Computed values

compound; symmetry; system; functional; remark; result
Ga3In3S2Te4; Cm, no. 8; freestanding sheet, 3-layer; revTPSS; -; ionization energy 5.23 eV
La2NBi; -; (100)-oriented film, ~7 Å thick; HISS; -; calculated energy band gap 0.00 eV
Rh3ScY2; -; (010)-oriented film, ~14 Å thick ({110} of the parent cubic lattice), outermost Rh replaced by Pt; r²SCAN; doubtful; near-Fermi-level density of states (DOS, window half-width ≈ 0.2 eV) 0.419 states/eV per atom
OsRuTe4; P2/m, no. 10; neutral tellurium on the osmium site (Te_Os), simulation box of 24 atoms; BEEF-vdW; doubtful: the moment doesn't fit the electron count, so bands are partly filled on this k-mesh; "total magnetic moment per cell 0.700 Bohr magnetons; largest on-site spin moment 0.088 Bohr magnetons"
Ga6InP4As3; Cm, no. 8; neutral phosphorus vacancy defect (Vac_P) (site 2 of 4), simulation box of 42 atoms; N12; doubtful; calculated largest E_g near the Fermi energy 0.253 eV
Pd8Rh; I4/mmm, no. 139; neutral hydrogen at an interstitial site (H_i), simulation box of 27 atoms; r²SCAN+SOC; -; near-Fermi-level density of states (DOS, window half-width ≈ 0.4 eV) 1.631 states/eV per atom
SiBi3O7; P63; neutral O vacancy (3-fold site), 44-atom cell; PBEsol; -; near-Fermi-level density of states (DOS, window half-width ≈ 0.4 eV) 0.346 states/eV per atom
NpSb2 (neptunium diantimonide); Cmce, no. 64; (110) surface plane, t_film = 4.3 Å; PBEsol; -; E_vac − E_F 4.12 eV